First-principles data

We ran r²SCAN on an O atom (of a hydroxyl; neighbours In at 2.22 Å (which has 5 O), In at 2.27 Å (5 O), In at 2.33 Å (5 O); H at 0.980 Å; 0.98 Å from the defect) at an O vacancy holding two H (charge +2; as one H on metal and a hydroxyl; the missing O was bonded to 2 In, 1 Ga and 1 Zn; nearest metals Ga at 1.9 Å, In at 2.2 Å, In at 2.6 Å, Zn at 2.6 Å and Zn at 3.5 Å) in reduced-density amorphous InGaZnO4 (ρ = 4.75 g cm⁻³) (remark: such values missed their lab check; a learned potential made the glass) and found that its ¹⁷O QCC (C_Q) is -5.27 MHz and its electric-field-gradient (EFG) asymmetry η is 0.73.

When one He atom in Si36F8O68 model of FSG (SiOF) containing 7 atom % F (passing through a ring of 7 Si and 7 O at one periodic cell's bottleneck, centred 2.1 Å from the nearest atom of the undisturbed structure, closest contact 2.37 Å between He of the gas and O of the glass) is calculated with r2SCAN+rVV10 (remark: not checked against measurements; the glass is a bond-switching model), the permeation barrier (highest point on the lowest-barrier path through the glass, relative to the free gas) is 0.17 eV, the Ea for diffusion (highest transition state on the easiest route through the glass vs. the most stable site) is 0.22 eV and the zero-point vibrational energy correction to the permeation barrier height is 0.04 eV.

When Heusler Ni2ZrGa (space group Fm-3m) (r2SCAN structure) is calculated with PBEsol + Boltzmann transport with a constant mean free path (remark: not checked against measurements; the lattice has imaginary phonons at 295 K in one or more functionals), the transverse orbital magnetoresistance ratio averaged over three axes for field times mean free path of 100 T nm is 1.5 %, the transverse orbital magnetoresistance ratio averaged over three axes for field times mean free path of 1000 T nm is 41 %, the ordinary (orbital) longitudinal magnetoresistance averaged over three axes at a field–mean-free-path product of 100 T nm is 1.1 % and the ordinary (orbital) longitudinal magnetoresistance averaged over three axes at a field–mean-free-path product of 1000 T nm is 18 %.

We ran r2SCAN+rVV10 on the reaction Ge-O + H2O → Ge-OH + H-O of one molecule with one Ge-O bond in GeO2 (amorphous) (encounter complex before reaction at one typical 1.75 Å bond, first shell of attacked Ge: 4 O, of departing O: 2 Ge, angle at O 132°) (remark: a learned potential made the glass; other bonds change too) and found that its distance between the attacked Ge and the leaving O is 1.75 Å, its Ge(attacked)–O(molecule) distance is 5.06 Å, its separation of the migrating hydrogen from the molecule-derived oxygen is 0.98 Å and its distance d(O–H) between the leaving and transferred atoms is 5.60 Å.

When primitive tetragonal YRh4B4 (after r2SCAN structural relaxation) is calculated with PBEsol, the mean Fermi velocity vF is 3.71 ×10⁵ m/s.

When one impact of a neutral 25 eV H atom on amorphous SiO2 (1.4 free OH nm⁻²) (incident along the normal, aimed at a point 0.1 Å from the highest Si atom, on a line that passes 1.28 Å from O at the top and 1.96 Å from H 0.1 Å above the top, slab at 0 K, depths below the host's highest atom, negative above it) is calculated with r2SCAN molecular dynamics (remark: the pseudopotentials make the closest collision's repulsion too low; one trajectory, not a mean; a learned potential made the glass), the ΔPE at 0.1 fs is -0.02 eV, the ΔPE at 1 fs is 0.01 eV, the ΔPE at 2 fs is 0.27 eV, the ΔPE at 2.9 fs is 1.30 eV, the ΔPE at 3.9 fs is 8.33 eV and the ΔPE at 4.6 fs is 23.69 eV.

We ran r²SCAN on an H atom (neighbours In at 1.78 Å (which has 4 O), Zn at 1.89 Å (3 O); nearest O at 2.44 and 2.50 Å) at an O vacancy holding one H (charge 0; as H on metal; the missing O was bonded to 2 In, 1 Ga and 1 Zn; nearest metals In at 1.9 Å, Zn at 2.0 Å, Ga at 2.6 Å, In at 2.6 Å and Zn at 3.0 Å) in amorphous indium gallium zinc oxide with an atomic ratio of In:Ga:Zn = 1:3:6 (remark: a learned potential made the glass; this form is never the stable one in HSE06) and found that its Ns↑ − Ns↓ in the atom's PAW sphere is 0.004 electrons.

When an inhibitor layer of butanethiol (bound by BuSH → C4H9S* + ½ H2) on clean Co(0001) (lateral cell area: 1.47 nm²) is calculated with rev-vdW-DF2//r2SCAN+rVV10 (remark: r2SCAN+rVV10 missed its lab check on layers' densities and losses), the differential reaction energy per molecule between coverages of 0 and 0.7 nm⁻² is -1.96 eV, the differential reaction energy per molecule between coverages of 0.7 and 1.4 nm⁻² is -1.90 eV, the differential reaction energy per molecule between coverages of 1.4 and 2 nm⁻² is -1.92 eV, the differential reaction energy per molecule between coverages of 2 and 2.7 nm⁻² is -1.95 eV, the differential reaction energy per molecule between coverages of 2.7 and 3.4 nm⁻² is -1.65 eV and the differential reaction energy per molecule between coverages of 3.4 and 4.1 nm⁻² is -1.79 eV.